[PBEsol] Ti6C5 (P-3m1), (01-14) surface: work function = 4.15 eV
[r2SCAN] orthorhombic dicalcium silicide (Pnma, #62): density = 2.18 g/cm³, energy above competing phases = -43 meV/atom, cohesive energy = 3.49 eV/atom [experimental value: density = 2.12 g/cm³ (X-ray)]
[derived from AMSET without the carriers' screening of phonons (r2SCAN's bands fitted to HSE06's, with spin-orbit coupling), and from the phonons' Boltzmann equation (r2SCAN+rVV10)] HgCd2S3 (Cc): peak figure of merit with holes at 300 K for the calculated lattice = 0.2295
[r2SCAN+rVV10] In2Cu2SeS3 (C2, #5): formation energy = -0.61 eV/atom